r2SCAN+rVV10 run on Au1 Ba6 Pt2 [P3̄1m, No. 162] finished: reflection dip wavelength λ_dip = 410 nm, reflectance at the dip minimum = 11 %
r2SCAN meta-GGA run on Sc4GeSe2 [Cmcm] finished: Vzz(Ge) = 8.32 ×10²¹ V/m², asymmetry parameter of the electric field gradient at Ge = 0.66, Ge quadrupolar coupling constant CQ (absolute value) = 39.5 MHz, highest Ge NQR frequency = 6.33 MHz, Vzz(Se) = -2.66 ×10²¹ V/m², asymmetry parameter of the electric field gradient at Se = 0.18
r2SCAN + SOC run on Hf1 S5 Y2 [Cmcm, No. 63] finished: spin-splitting energy ΔE (VB) = 0.00 meV, spin-splitting parameter α of the valence band = 0.00 eV Å, spin splitting of the conduction band = 0.00 meV, CB spin-splitting coefficient α = 0.00 eV Å
r2SCAN+rVV10 run on Na3TlAt4 [Cmmm] finished: mean Bader basin volume V_Bader of Na = 10.9 Å^3, mean Bader basin volume V_Bader of Tl = 32.7 Å^3, mean Bader basin volume V_Bader of At = 60.0 Å^3